formula; symmetry; case; functional; surface energy [J/m²]
CoFe (1 0 0) surface; Cmmm; film thickness 4.2 Å; MEAM (force field); 2.5